First-principles data

r2SCAN on HSE06 geometries predicts that a W-for-Hf substitution neighboring a Sn-for-Hf substitution in monoclinic hafnium oxide (P2_1/c, #14) (charge -2, spin 1, about C1 symmetry, nucleus: O with 1 W at 1.99 Å, 1 Hf at 2.04 Å and 1 Sn at 2.28 Å, 1.99 Å from the atom with the most spin) (remark: in a test radical the isotropic part was over 25% off the all-electron value) has a ¹⁷O A_iso of -3.47 MHz and a ¹⁷O anisotropic HFCC A_aniso (A∥ = A_iso + 2A_aniso) of -2.43 MHz.
HSE06 predicts that As on N's site next to As on N's site in wurtzite GaN (P63mc) (net spin 1 μB at charge +1 and 0 μB at charge 0) (remark: such barriers missed their lab check, and real ones can be far lower) has a classical electron trapping barrier from configuration-coordinate potential energy curves, defect charge +1 before capture of 0.55 eV, a Marcus barrier for electron capture in charge state +1 of 0.80 eV and a non-radiative hole-capture barrier by Marcus theory, starting from charge state 0 of 0.19 eV.
r2SCAN predicts that diffusion of interstitial Ar in titanium aluminide (P4/mmm, #123) (rate-limiting saddle for diffusion confined to the (001) plane, Ar bonded to 3 Al and 3 Ti, with host Al atoms pushed off their ideal sites) (remark: run without spin, though r2SCAN would give the crystal moments) has a shortest argon-aluminum distance of 2.23 angstrom, a shortest argon-titanium distance of 2.33 angstrom, a distance from Ar to the nearest ideal Al lattice site (vacant) of 1.28 angstrom and a site-to-site distance d for the Ar jump of 0.96 angstrom.
rev-vdW-DF2//r2SCAN+rVV10 gives the reaction Cl(g) + H* → HCl(g) (abstraction by a radical) at a surface Ge atom on H-passivated Ge(001)-(2×1) (cell cross-section 2.56 nm² parallel to the surface) (remark: r2SCAN+rVV10 missed its lab check on barriers; no saddle was found; the barrier from the intact adsorbed state is unknown; the path is probably at a poor site) an overall kinetic barrier for reaction and desorption (largest cumulative climb between any state and a later one) of 0.21 eV.
optB88-vdW on rev-vdW-DF2 geometries gives an ordered monolayer of the alkyne C6H10 (R-C≡CH → RCC* + ½ H2, R = butyl) on pristine (111) facet of Al (4.84 molecules/nm², 1 per cell) (remark: not checked against measurements; a thicker slab binds a little more weakly) a per-molecule reaction energy ΔEr (from the uncoated surface and gaseous reactant, ΔEr < 0 favorable) of -0.94 eV.
transition-state theory on RPBE with r2SCAN+rVV10's prefactor predicts that a single Cr adatom at a triangular-microfacet step edge (B step) on the (111) face of Ir (remark: the same calculation in r2SCAN+rVV10 missed its lab check on barriers) has an intralayer hop rate per path on the terrace, 25 °C of 2.7e+09 s⁻¹, an intralayer hop rate per path on the terrace, 100 °C of 1e+10 s⁻¹, an intralayer hop rate per path on the terrace, 250 °C of 5e+10 s⁻¹ and an intralayer hop rate per path on the terrace, 400 °C of 1.2e+11 s⁻¹.
HSE06 predicts that a Li-for-Al substitution neighboring a Be-for-Al substitution in wurtzite aluminum nitride (P6_3mc, #186) (most favourable atomic arrangement for each defect charge) (remark: the spin is unsure; not checked against measurements) has a (0/-) charge transition level above the VBM of 0.92 eV, a ∂(ε(0/-1) − E_VBM)/∂P of -2 meV/GPa and a pressure coefficient of EC − ε(0/-1) of 46 meV/GPa.
optB88-vdW//rev-vdW-DF2 predicts that Si2Cl6 adsorbed on Si-terminated NbSi2(10-12) precovered with 13.7 Si per nm² (1.53 nm² cell) (remark: the same calculation in rev-vdW-DF2 missed its lab check on clean surfaces; the layer has a lower arrangement that the search missed) has a chemisorption or physisorption energy (negative if bound) of -0.78 eV and a shift in adsorption energy vs. the clean surface (positive if weaker) of -0.11 eV.
r2SCAN on r2SCAN+rVV10 geometries gives a Si atom (bonded to 4 H, and to 2 O of the surface) of intact adsorbed SiH4 on OH-terminated m-ZrO2(-111) (4.5 bridging OH nm⁻²) (at a coverage of 0.75/nm²) (remark: a bond of the surface opens) a ground-state QTAIM charge of Si of 2.87 e, a Si Bader charge (core-hole state, incl. hole charge) of 2.22 e and a number of electrons gained by the adsorbate on core-hole formation from Bader analysis, which overestimates the charge transfer of 0.46.
r2SCAN predicts that Se-substituted AlSb (F-43m, Sb-site dopant fraction 6.25%, dopant concentration 1.1×10²¹ cm⁻³) (neutral dopant repeated periodically, cell clamped at the dopant-free r2SCAN+rVV10 lattice, SO coupling ignored) (remark: the same calculation in HSE06 missed its lab check) has a m*_opt (undoped host, rigid bands, same electron concentration) of 0.414 m₀ and a rigid-band unscreened plasma energy of the pristine host at equal electron density of 1.89 eV.
HISS predicts that oxygen interstitial near the heterointerface of an amorphous ZrO2 film on amorphous Al2O3 (charge-dependent bonding (+2: 2 Al + 1 Zr, -2: 3 Al), 0.9 Å within a-Al2O3 from interface 1) (remark: one site in one model; a metastable level in HSE06; the defect moves or rebonds away from this site; not converged with the cell's size; the same calculation in HSE06 missed its lab check) has a Fermi level above the amorphous ZrO2 VBM at which charge states +2 and +1 have equal formation energy of 1.89 eV and a Fermi level above the amorphous ZrO2 VBM at which charge states +1 and 0 have equal formation energy of 1.45 eV.
HISS gives a C interstitial neighboring an Al substitutional in c-silicon (spin-polarized, total moment 0 μB at charge state +1 and 1 μB at charge state 0, not the lowest-energy structure but a metastable one at charge state +1) (remark: the same atoms are lower as another defect; one charge would lose its carrier to a band; such barriers missed their lab check, and real ones can be far lower) a hole capture barrier Eb (classical, CCD, initial charge state q = 0) of 0.10 eV and a non-radiative hole-capture barrier by Marcus theory, starting from charge state 0 of 0.10 eV.